DFT results

compound; symmetry; case; theory; remark; result
AlGaAsSb; R3m, no. 160; (11-20) face, 8.4-Å-thick slab; PET-MAD-S 1.6 (machine-learned potential); -; surface energy 0.6 J/m2
Pb4SnSSe4; I4/m; (100) surface, 9.5 Å film; LAK; -; ionization potential 4.7 eV
ScTiSnN; P-3m1; O substituting for N (next to 6 Ti), 1 in 8; GGA-PBEsol; -; substitution energy -1.0 eV
Ni2TiNa2S4; C2/m, no. 12; (010) face, 5.2-Å-thick slab; optB88-vdW; doubtful: it includes the strain energy of another functional's geometry; surface energy 1.0 J/m2
germanium(II) telluride; P4/m, no. 83; (100) face, 11.1-Å-thick slab; GGA-PBEsol; -; ionization potential 4.5 eV
Sn2Rh; -; film, in (101) orientation,, about 11 Å thick, with lead in place of the outermost tin; r²SCAN; -; density of states within about 0.2 eV of the Fermi level 0.549 states/eV per atom
Al8Mo3; C2/m, no. 12; Ga on the Al site (site 4 of 4), substitution level 1/24; r²SCAN; doubtful: the average over energy may be far from the value at the Fermi level itself, and can even change the other way; density of states within about 0.4 eV of the Fermi level 0.167 states/eV per atom
PtSnTe; Pca21; -; r2SCAN+SOC; doubtful: it includes the strain energy of another functional's geometry; formation energy -0.5 eV/atom
DyY2PdIn5; Amm2; -; HSE; -; calculated band gap 0.0 eV
Cu2IrMg4; -; film, in (0001) orientation,, approximately 14 Å thick, indexed in the ordered unit cell, with In on the outermost Mg sites; GGA-PBEsol; -; "mean distance to the nearest neighbour 2.624 Å; height between the outermost atoms 12.48 Å; distance from a replaced site to the nearest atom of the rest of the film 2.720 Å"
Y4PoTe3; Pm-3m; -; HSE; -; volume 30 Å³/atom
Cd3SSeTe; Cc, no. 9; (010) face, 3.8-Å-thick slab; EV93; -; electron affinity 3.1 eV
InMoHf2; P4/mmm, no. 123; -; GGA-PBEsol; -; "density of states within about 0.2 eV of the Fermi level 0.561 states/eV per atom; mean Fermi velocity 4.298 10⁵ m/s"
InRh3; I4/mmm, no. 139; -; HSE; -; density of states within about 0.4 eV of the Fermi level 0.560 states/eV per atom
IrRu3; Pmmn, no. 59; (100) face, 6.4-Å-thick slab; DFT-LDA; -; work function 5.5 eV
MgCo2V2O8; C2/m; Ge substituting for V, 1 in 4; r²SCAN; -; "lattice constant a 9.850 Å; lattice constant b 5.893 Å; lattice constant c 5.753 Å; mean distance from the doped site to its 4 nearest neighbours 1.773 Å; change in volume per atom -1.014 %"
Sn2TiS6; -; Nb on the Ti site in a sheet, substitution level 1/4; r²SCAN; -; "lattice constant a 6.287 Å; height between the outermost atoms 2.869 Å; mean distance from the doped site to its 6 nearest neighbours 2.486 Å; change in area per atom 0.745 %"
Nb3Mo5CN7; Pm; neutral Nb-on-Mo antisite (site 2 of 5), 32-atom cell, from the pure elements; r²SCAN; -; formation energy -1.4 eV
Mn2Te3; P63/mcm, no. 193; (10-11) face, 6.1-Å-thick slab; GGA-PBEsol; -; calculated band gap 0.0 eV
B2 ZnEr; Pm-3m, no. 221; (110) face, 7.4-Å-thick slab; GGA-PBEsol; -; surface energy 1.1 J/m2
Mn2FeAl3; P4/mmm; (101) surface, 10.8 Å film; r²SCAN; doubtful; work function 4.1 eV
TiMoAl4; Imma; -; DFT-LDA; -; magnetic moment 0.0 μB/atom
Y2IrGe; P21/m; (100) surface, 10.7 Å film; GGA-PBEsol; -; work function 3.6 eV
TiNb2N3; P-6m2; (11-20) surface, 7.3 Å film; GGA-PBEsol; -; surface energy 3.0 J/m2